## wurtzite gallium(III) antimonide (P6₃mc), under uniaxial strain of -0.5% in the [0001] direction
GGA-PBE results
volume: 29.9 Å³/atom

## Pt₂PdSi (P2₁/m)
GGA-PBEsol results
volume: 15.8 Å³/atom